DFT results

Within r²SCAN, a vacancy on the Pd sublattice (V_{Pd}) in PdSi (space group Pnma) is found to have a ΔV_rel, 192-site supercell of -6.8 Å^3 and a minimum distance between the vacant lattice site and Si of 2.26 Å.

A Ga atom (bonded to 4 O; 3.50 Å from the defect) at interstitial H (charge -1; as H on metal; nearest metals Ga at 1.5 Å, Ga at 2.9 Å, Ga at 2.9 Å, Ga at 3.0 Å and Ga at 3.3 Å) in amorphous Ga2O3 was studied in r²SCAN (remark: such values missed their lab check; a learned potential made the glass; usually not the lowest form at this charge; the sign means little, as η is near 1), where its C_Q(⁷¹Ga) equals 13.2 MHz and its electric field gradient asymmetry parameter equals 0.94.

the reaction Ru(chd)(CO)3* + O* → Ru(chd)(CO)2* + CO2* on Ru(0001) precovered with 7.5 O per nm² (1.59 nm² cell, chd: 1,3-cyclohexadiene) was studied in RPBE//rev-vdW-DF2 (remark: the barrier may be too low, as DFT didn't follow the whole path; DFT didn't follow the whole path), where its activation energy relative to the separately adsorbed reactants equals 2.12 eV.

An Al-on-W antisite (Al_{W}) in WAl₅ (space group P6₃22) was studied in r²SCAN + dilute-defect thermodynamics (remark: not checked against measurements), where its effective defect formation energy in the stoichiometric compound at low temperature equals 1.55 eV.